DFT results

According to DFT (PBEsol), Ca2Hf3O8 [C2/m] has a B0 of 123 GPa. According to DFT (PBEsol), AlAgSiTeSe3 [No. 1] has a B0 of 37 GPa.